Crystal & Symmetry & Theory & Calculated minimum direct band gap [eV] & Calculated electronic band gap E_g with SOC included [eV] \\
\hline
orthorhombic K3OCl & Pnma & HSE06 & 2.42 & 2.41 \\